Crystal, System, Theory, Remark, "q(E_F = E_VBM), Si0.75Ge0.25 [e]", Stable charge state for the Fermi level at the Si0.75Ge0.25 conduction band minimum [e]
Ge monovacancy in the vicinity of the Si0.75Ge0.25(001)/SiO2 interface with Si0.75Ge0.25 epitaxially strained to Si, "in the Si0.75Ge0.25, 7.7 Å away from interface 1, site bonded to 1 germanium and 3 silicon atoms", TASK, one site in one model; shallow levels aren't counted, 0.00, -2